With DD-PBE0 on HSE06 geometries, we obtain for fluorine at the oxygen position neighboring gallium at the zirconium position in baddeleyite (zirconium(IV) oxide) (charge +1, spin 1/2, on the O site with 3 Zr at a mean 2.09 Å, about C1 symmetry, nucleus: O with 1 Ga at 1.90 Å and 2 Zr at 2.10 to 2.15 Å, 2.67 Å from the atom with the most spin) (remark: a lower, rearranged state exists) an isotropic hyperfine parameter a for ¹⁷O of -5.20 MHz, an A_dip(¹⁷O) (A∥ = A_iso + 2A_dip) of -6.75 MHz, a C_Q(¹⁷O) of -3.32 MHz and a net unpaired spin inside the atomic Voronoi polyhedron of 0.036 electrons.

With r2SCAN on HSE06 geometries, we obtain for carbon at the oxygen position neighboring the sodium interstitial in low quartz (silicon(IV) oxide) (charge 0, spin 1/2, about C1 symmetry, nucleus: O with 2 Si at 1.61 to 1.62 Å, 2.8 Å from the atom with the most spin) (remark: in a test radical the isotropic part was over 25% off the all-electron value) an isotropic hyperfine parameter a for ¹⁷O of -11.4 MHz and an A_dip(¹⁷O) (A∥ = A_iso + 2A_dip) of -4.39 MHz.

With DFT-HSE06, we obtain for rhodium at the zinc position in zincite (zinc monoxide) (charge +1, spin 1, about C3v symmetry, nucleus: O with 3 Zn at 1.98 Å and 1 Rh at 2.08 Å, 2.08 Å from the atom with the most spin) an isotropic hyperfine parameter a for ¹⁷O of 0.94 MHz, an A_dip(¹⁷O) (A∥ = A_iso + 2A_dip) of 1.12 MHz, a C_Q(¹⁷O) of -2.69 MHz, a η of 0.00, a net unpaired spin inside the atomic Voronoi polyhedron of -0.024 electrons and a net p-electron spin within the atom's projector augmented-wave sphere of -0.020 electrons.

With DFT-HSE06, we obtain for lithium at the zinc position neighboring magnesium at the zinc position in indium gallium zinc oxide [No. 10] (Ga and Zn ordered in rows, charge 0, spin 1/2, about C1 symmetry, nucleus: O with 2 Ga at 1.86 to 2.11 Å and 2 Zn at 2.03 to 2.04 Å, 2.65 Å from the atom with the most spin) an isotropic hyperfine parameter a for ¹⁷O of -5.47 MHz, an A_dip(¹⁷O) (A∥ = A_iso + 2A_dip) of -9.55 MHz, a C_Q(¹⁷O) of -2.71 MHz, a η of 0.41, a net unpaired spin inside the atomic Voronoi polyhedron of 0.051 electrons and a PAW-sphere s spin population of the atom of 0.001 electrons.

Calculations on Y on Hf's site in HfO2 [Pca21] (charge +1, spin 1, about C1 symmetry, nucleus: O with 3 Hf at 2.13 to 2.27 Å and 1 O at 2.33 Å, with the most spin) with DD-PBE0 on HSE06 geometries (remark: a lower, rearranged state exists; the defect's images may have set the spin's place; the electron may be partly the host's own) yield an isotropic hyperfine parameter a for ¹⁷O of -25.2 MHz, an A_dip(¹⁷O) (A∥ = A_iso + 2A_dip) of -44.2 MHz, a C_Q(¹⁷O) of -8.54 MHz and a net unpaired spin inside the atomic Voronoi polyhedron of 0.566 electrons.

Calculations on aluminum at the silicon position neighboring yttrium at the hafnium position in hafnon (hafnium(IV) silicate) (charge -1, spin 1/2, about Cs symmetry, nucleus: O with 1 Al at 1.79 Å, 1 Hf at 2.26 Å and 1 Y at 2.28 Å, with the most spin) with DD-PBE0 on HSE06 geometries yield an isotropic hyperfine parameter a for ¹⁷O of -45.0 MHz, an A_dip(¹⁷O) (A∥ = A_iso + 2A_dip) of -129 MHz, a C_Q(¹⁷O) of -15.5 MHz and a net unpaired spin inside the atomic Voronoi polyhedron of 0.875 electrons.

With r2SCAN on HSE06 geometries, we obtain for iron at the lanthanum position in hexagonal lanthanum sesquioxide [No. 164] (charge +2, spin 7/2, about Cs symmetry, nucleus: O with 1 Fe at 1.91 Å and 3 La at 2.36 to 2.43 Å, 1.91 Å from the atom with the most spin) (remark: in a test radical the isotropic part was over 25% off the all-electron value) an isotropic hyperfine parameter a for ¹⁷O of -10.3 MHz and an A_dip(¹⁷O) (A∥ = A_iso + 2A_dip) of -1.90 MHz.

Calculations on molybdenum at the titanium position in tetragonal strontium titanium trioxide [No. 140] (charge +1, spin 1/2, about C1 symmetry, nucleus: O with 1 Mo at 1.96 Å, 1 Ti at 1.99 Å and 2 Sr at 2.70 to 2.72 Å, 1.96 Å from the atom with the most spin) with r2SCAN on HSE06 geometries (remark: some of the distortion may be the host's own; in a test radical the isotropic part was over 25% off the all-electron value) yield an isotropic hyperfine parameter a for ¹⁷O of -4.15 MHz and an A_dip(¹⁷O) (A∥ = A_iso + 2A_dip) of -7.05 MHz.

With PBEsol on HSE06 geometries, we obtain for carbon at the oxygen position neighboring gallium at the aluminum position in alpha-aluminum(III) oxide (charge 0, spin 1, about C1 symmetry, nucleus: O with 4 Al at 1.86 to 2.06 Å, 2.6 Å from the atom with the most spin) an isotropic hyperfine parameter a for ¹⁷O of -13.6 MHz, an A_dip(¹⁷O) (A∥ = A_iso + 2A_dip) of -5.53 MHz, a C_Q(¹⁷O) of 2.38 MHz and a net unpaired spin inside the atomic Voronoi polyhedron of 0.069 electrons.

With DD-PBE0 on HSE06 geometries, we obtain for carbon at the oxygen position neighboring tungsten at the hafnium position in ordered Hf0.5Zr0.5O2 [No. 7] (polar orthorhombic phase, Hf and Zr in alternate (001) planes, charge -1, spin 1/2, on the O site with 1 Hf and 2 Zr at a mean 2.11 Å, about C1 symmetry, nucleus: O with 1 W at 2.02 Å, 1 Zr at 2.15 Å and 1 Hf at 2.16 Å, 2.02 Å from the atom with the most spin) an isotropic hyperfine parameter a for ¹⁷O of 1.07 MHz, an A_dip(¹⁷O) (A∥ = A_iso + 2A_dip) of -5.01 MHz, a C_Q(¹⁷O) of 2.52 MHz and a net unpaired spin inside the atomic Voronoi polyhedron of 0.049 electrons.

With DFT-HSE06, we obtain for hafnium at the yttrium position neighboring an oxygen vacancy in bixbyite yttrium sesquioxide (charge 0, spin 1/2, on the Y site with 6 O at a mean 2.28 Å, about C1 symmetry, nucleus: O with 4 Y at 2.23 to 2.26 Å, 2.24 Å from the atom with the most spin) an isotropic hyperfine parameter a for ¹⁷O of -7.03 MHz, an A_dip(¹⁷O) (A∥ = A_iso + 2A_dip) of -2.14 MHz, a C_Q(¹⁷O) of -0.72 MHz, a η of 0.43, a net unpaired spin inside the atomic Voronoi polyhedron of 0.055 electrons and a PAW-sphere s spin population of the atom of 0.001 electrons.

With DD-PBE0 on HSE06 geometries, we obtain for N on P's site next to O on P's site in zinc-blende GaP [F-43m] (charge 0, spin 1/2, about Cs symmetry, nucleus: O with 3 Ga at 1.98 to 2.00 Å, part of the defect, 3.08 Å from the atom with the most spin) an isotropic hyperfine parameter a for ¹⁷O of -95.0 MHz, an A_dip(¹⁷O) (A∥ = A_iso + 2A_dip) of -5.52 MHz, a C_Q(¹⁷O) of 6.75 MHz and a net unpaired spin inside the atomic Voronoi polyhedron of 0.072 electrons.